## polar orthorhombic hafnium dioxide (space group Pca2_1, #29), Sr atom occupying a Hf lattice site, charge -1, spin 1/2, about C1 symmetry, nucleus: O with 1 O at 2.07 Å and 4 Hf at 2.18 to 2.32 Å, 2.07 Å from the atom with the most spin
r²SCAN on HSE06 geometries results
remark: this charge is never the stable one; the electron may be partly the host's own; in a test radical the isotropic part was over 25% off the all-electron value
Fermi contact hyperfine coupling a_iso of ¹⁷O: -88.1 MHz
electron–nuclear dipolar coupling constant T for ¹⁷O (A∥ = A_iso + 2T): -57.9 MHz

## sapphire (aluminium oxide), Mg–Zn defect pair (Mg_Al–Zn_Al), charge +1, spin 3/2, about C1 symmetry, nucleus: O with 2 Al at 1.85 to 1.93 Å, 1 Mg at 1.95 Å and 1 Zn at 1.98 Å, 4.2 Å from the atom with the most spin
HSE06 results
Fermi contact hyperfine coupling a_iso of ¹⁷O: -12.8 MHz
electron–nuclear dipolar coupling constant T for ¹⁷O (A∥ = A_iso + 2T): -16.7 MHz
¹⁷O quadrupole coupling constant: -6.37 MHz
η: 0.63
net spin within the atom's Voronoi cell: 0.341 electrons
atomic s spin population ρs (PAW sphere): 0.007 electrons

## monoclinic zirconium oxide (space group P2_1/c, #14), Nb–Si defect pair (Nb_Zr–Si_Zr), charge -1, spin 1, about C1 symmetry, nucleus: O with 3 Zr at 2.13 to 2.25 Å and 1 Nb at 2.21 Å, 2.21 Å from the atom with the most spin
DD-PBE0 on HSE06 geometries results
Fermi contact hyperfine coupling a_iso of ¹⁷O: 1.69 MHz
electron–nuclear dipolar coupling constant T for ¹⁷O (A∥ = A_iso + 2T): 1.47 MHz
¹⁷O quadrupole coupling constant: -0.97 MHz
net spin within the atom's Voronoi cell: 0.056 electrons

## HfZrO4 (space group Pc), La on Hf's site next to interstitial H, polar orthorhombic phase, Hf and Zr in alternate (001) planes, charge +1, spin 1/2, about C1 symmetry, nucleus: O with 2 Hf at 2.04 to 2.14 Å and 1 Zr at 2.15 Å, 4.55 Å from the atom with the most spin
PBEsol on HSE06 geometries results
remark: a lower, rearranged state exists
Fermi contact hyperfine coupling a_iso of ¹⁷O: -2.47 MHz
electron–nuclear dipolar coupling constant T for ¹⁷O (A∥ = A_iso + 2T): -6.25 MHz
¹⁷O quadrupole coupling constant: 1.08 MHz
net spin within the atom's Voronoi cell: 0.040 electrons